DFT results

[HSE06 ΔSCF on r2SCAN+rVV10 geometries] silylated SiO2 (α-cristobalite, (101) face) with 2.4 –OSi(CH₃)₃ and 2.4 residual OH per nm², C atom (in C3H6O2; bonded to 3 H and C) of reacted EtCOOH (turned into C4H9O2 (with CH3 from the slab, on Si)), coverage 0.61 per nm² (remark: not checked against measurements; one of several forms of this termination; other products may be lower): core-level C 1s binding-energy shift (relative to C bonded to 3 H and C in gaseous EtCOOH) = -1.81 eV
[RPBE ΔSCF on r2SCAN+rVV10 geometries] clean Ru(0001) surface, C atom (bonded to 2 C and N, and to Ru of the surface; C-C 1.42 to 1.44 Å, C-N 1.42 Å, C-surface Ru 2.35 Å) of intact adsorbed benzotriazole, coverage 0.99 per nm² (remark: not checked against measurements): core-level C 1s binding-energy shift (relative to C bonded to N and 2 C in gaseous benzotriazole, 1.36, 1.39 and 1.41 Å from its heavy neighbours, after adding the adsorbate-free surface's work function) = -1.29 eV
[r2SCAN ΔSCF on r2SCAN+rVV10 geometries] hydroxylated monoclinic HfO2(-111), with 2.3 terminal OH and 2.3 bridging OH per nm², C atom (in C7H9Ru; bonded to 3 C and Ru) of the adsorbed product of the step O-H* + Ru(EtCp)2 → O-Ru(EtCp)* + EtCpH, coverage 0.76 per nm² (remark: not checked against measurements; the product may have lower forms): core-level C 1s binding-energy shift (relative to C bonded to 3 C and Ru in gaseous Ru(EtCp)2) = 0.24 eV, initial-state part of the C 1s shift (relative to C bonded to 3 C and Ru in gaseous Ru(EtCp)2) = 1.13 eV, final-state (screening) part of the C 1s shift (relative to C bonded to 3 C and Ru in gaseous Ru(EtCp)2) = -0.89 eV
[r2SCAN ΔSCF on r2SCAN+rVV10 geometries] clean Mo(110) surface, C atom (bonded to 3 H and N; one of 6 alike) of intact adsorbed HfCp(NMe2)3, coverage 0.89 per nm² (remark: not checked against measurements): ΔE_B(C 1s) relative to gas-phase CpHf(NMe2)3 (C bound to 3 H and N), with Φ of the adsorbate-free surface added to the adsorbate's E_B = -0.29 eV, initial-state part of the C 1s shift (relative to C bonded to 3 H and N in gaseous HfCp(NMe2)3, after adding the adsorbate-free surface's work function) = 2.24 eV, final-state (screening) part of the C 1s shift (relative to C bonded to 3 H and N in gaseous HfCp(NMe2)3, after adding the adsorbate-free surface's work function) = -2.53 eV